- Cd2 Sr1, (110)-oriented film, about 11 Å thick, with Ag for the outermost Cd: PBEsol density of states within about 0.2 eV of the Fermi energy 0.716 states/eV per atom
- Se4 Te1 V1 (space group C2/m, no. 12), ultrathin sheet, 1 layer: rVV10 density of states within about 0.2 eV of the Fermi energy 0.349 states/eV per atom, spin polarization near EF 74.82 %, maximum site-projected spin moment 1.296 μB
- hcp Sn, (10-11)-oriented surface, 10.2 Å film: WC density of states within about 0.2 eV of the Fermi energy 0.632 states/eV per atom
- MoPt2-type WPt2, (010)-oriented surface, 7.9 Å film: mTASK density of states within about 0.2 eV of the Fermi energy 0.668 states/eV per atom
- S4 Sn1 W1 (space group Cm, no. 8): HSE06 density of states within about 0.2 eV of the Fermi energy 0.194 states/eV per atom
- Bi1 Ta1 Ti2, (110)-oriented film, about 12 Å thick, with Sb for the outermost Bi: HSE12s density of states within about 0.2 eV of the Fermi energy 0.584 states/eV per atom
- Al1 Sc1 Ti1 Zr1 (space group P4/nmm, no. 129), (100)-oriented surface, 8.3 Å film: HSE06 density of states within about 0.2 eV of the Fermi energy 0.887 states/eV per atom
- Ca2 Rh1 Zn3 (space group P63/mmc, no. 194), (10-10)-oriented surface, 9.2 Å film: r2SCAN density of states within about 0.2 eV of the Fermi energy 0.513 states/eV per atom
- Pt2PdSn6 (space group P-3m1), (10-10) surface, 15.7 Å film: v2-sregTM density of states within about 0.2 eV of the Fermi energy 0.452 states/eV per atom
- Ag1 In5 (space group P4/mmm, no. 123), (110)-oriented surface, 9.2 Å film: r2SCAN (remark: doubtful) density of states within about 0.2 eV of the Fermi energy 0.415 states/eV per atom
- LaAu2ZnAl, (100) film, about 8 Å thick, with Ge for the outermost Al: SOGGA density of states within about 0.2 eV of the Fermi energy 0.583 states/eV per atom
- Ag2 Al1 Cu3 (space group P2/m, no. 10), (110)-oriented surface, 9.4 Å film: r2SCAN+SOC density of states within about 0.2 eV of the Fermi energy 0.322 states/eV per atom
- Au3 Bi2 Sn2 (space group C2/m, no. 12): HISS density of states within about 0.2 eV of the Fermi energy 0.321 states/eV per atom
- ordered Ta2Ga0.5Al0.5C (space group P-6m2, no. 187): r2SCAN+D3(BJ)-ATM density of states within about 0.2 eV of the Fermi energy 0.321 states/eV per atom
- ordered SnS1.5Te0.5 (space group Pmc21, no. 26), ultrathin sheet, 1 layer: LDA density of states within about 0.2 eV of the Fermi energy 0.153 states/eV per atom
- Ru1 Ti4 (space group R-3m, no. 166), (10-10)-oriented surface, 6.4 Å film: HSE06 density of states within about 0.2 eV of the Fermi energy 0.751 states/eV per atom